First-principles data

Q: What does DFT-r2SCAN give for P substituting for Ru at the Σ5 (210)[001] symmetric tilt grain boundary in RuAl with the CsCl structure (solute at the Ru site with the most free volume, 1 atom per 1.19 nm²) (remark: not checked against measurements)?
A: The impurity segregation energy with respect to a substitutional lattice site in bulk RuAl (negative if bound) is -2.69 eV.